{"compound": "IrGa", "space_group": "Pnma", "method": "r²SCAN", "R at 589 nm [%]": 52.64, "real part of the complex refractive index at 589 nm": 3.416, "imaginary refractive index (589 nm)": 3.058, "real part of the complex refractive index at 193 nm": 2.475, "imaginary refractive index (193 nm)": 2.144}
{"compound": "CuCd2InS4", "space_group": "Cm", "method": "HSE12", "R at 589 nm [%]": 19.01, "real part of the complex refractive index at 589 nm": 2.494, "imaginary refractive index (589 nm)": 0.330, "real part of the complex refractive index at 193 nm": 2.827, "imaginary refractive index (193 nm)": 1.187}
{"compound": "CuGaTe2", "space_group": "P-4m2", "experiment": "CuGaTe2 (I-42d): refractive index 2.83 (at 2480 nm)", "method": "PBEsol", "R at 589 nm [%]": 33.16, "real part of the complex refractive index at 589 nm": 3.431, "imaginary refractive index (589 nm)": 0.948, "real part of the complex refractive index at 193 nm": 1.427, "imaginary refractive index (193 nm)": 2.403}
{"compound": "PbSnO3 (lead metastannate)", "space_group": "R-3c, #167", "method": "HSE06+BSE", "R at 589 nm [%]": 18.71, "real part of the complex refractive index at 589 nm": 2.524}
{"compound": "Pt2Si4Zr3", "space_group": "C2/m, #12", "system": "-0.75% biaxial strain parallel to (010)", "method": "r²SCAN", "R at 589 nm [%]": 52.27, "real part of the complex refractive index at 589 nm": 3.448, "imaginary refractive index (589 nm)": 3.018, "real part of the complex refractive index at 193 nm": 1.964, "imaginary refractive index (193 nm)": 2.242}
{"compound": "FeNi9Zn2", "space_group": "P4/mmm, #123", "method": "r²SCAN", "R at 589 nm [%]": 69.76, "real part of the complex refractive index at 589 nm": 2.392, "imaginary refractive index (589 nm)": 4.487, "real part of the complex refractive index at 193 nm": 1.238, "imaginary refractive index (193 nm)": 1.908}
{"compound": "Ba3Ni2O12Sb2Sr", "space_group": "P-4m2, #115", "system": "constrained to the Ba3SrNi2Bi2O12 lattice", "method": "r²SCAN", "remark": "doubtful: two programs disagree under PBEsol", "R at 589 nm [%]": 9.163}
{"compound": "Cd2WNbN4", "space_group": "P-6m2", "system": "at 2.5 GPa", "method": "r²SCAN", "R at 589 nm [%]": 33.98, "real part of the complex refractive index at 589 nm": 3.458, "imaginary refractive index (589 nm)": 1.038, "real part of the complex refractive index at 193 nm": 2.759, "imaginary refractive index (193 nm)": 2.342}
{"compound": "InPd", "space_group": "Pm-3m, #221", "system": "+3.6% biaxial strain parallel to (110)", "method": "SCAN", "R at 589 nm [%]": 49.70, "real part of the complex refractive index at 589 nm": 1.780, "imaginary refractive index (589 nm)": 2.535, "real part of the complex refractive index at 193 nm": 1.520, "imaginary refractive index (193 nm)": 2.196}
{"compound": "FeGaMn2N", "space_group": "P4/mmm, #123", "method": "r²SCAN", "R at 589 nm [%]": 43.37, "real part of the complex refractive index at 589 nm": 3.128, "imaginary refractive index (589 nm)": 2.248, "real part of the complex refractive index at 193 nm": 1.282, "imaginary refractive index (193 nm)": 2.223}
{"compound": "GaHgIr2", "space_group": "P4_2/mmc, #131", "method": "LAK", "remark": "doubtful", "R at 589 nm [%]": 51.25, "real part of the complex refractive index at 589 nm": 3.159, "imaginary refractive index (589 nm)": 2.936, "real part of the complex refractive index at 193 nm": 2.393}
{"compound": "PtCu3", "space_group": "Pmm2", "method": "r²SCAN", "R at 589 nm [%]": 61.79, "real part of the complex refractive index at 589 nm": 2.489, "imaginary refractive index (589 nm)": 3.726, "real part of the complex refractive index at 193 nm": 1.305, "imaginary refractive index (193 nm)": 1.679}
{"compound": "beta-mercury sulfide", "system": "+3.6% strain applied along the [110] axis", "experiment": "unstrained HgS (F-43m): refractive index 3.37 (at 589 nm, cation coordination 4, mean if anisotropic)", "method": "r²SCAN", "R at 589 nm [%]": 26.59, "real part of the complex refractive index at 589 nm": 2.949, "imaginary refractive index (589 nm)": 0.689, "real part of the complex refractive index at 193 nm": 1.841, "imaginary refractive index (193 nm)": 1.440}
{"compound": "TaNiGe", "space_group": "P-62m", "method": "PBEsol", "R at 589 nm [%]": 48.60, "real part of the complex refractive index at 589 nm": 3.866, "real part of the complex refractive index at 193 nm": 2.362, "imaginary refractive index (193 nm)": 2.164}
{"compound": "anatase TiO2", "space_group": "I41/amd", "system": "-0.5% uniaxial strain along [100]", "method": "HSE06", "remark": "doubtful: two programs disagree under PBEsol", "R at 589 nm [%]": 14.99}
{"compound": "PbTe (lead telluride)", "space_group": "P6_3/mmc, #194", "system": "-2% strain applied along the [0001] axis", "experiment": "unstrained PbTe (Fm-3m): refractive index 5.66 (at 10000 nm, 300 K)", "method": "PBEsol", "R at 589 nm [%]": 63.07, "real part of the complex refractive index at 589 nm": 4.851, "imaginary refractive index (589 nm)": 4.279, "real part of the complex refractive index at 193 nm": 0.531, "imaginary refractive index (193 nm)": 1.933}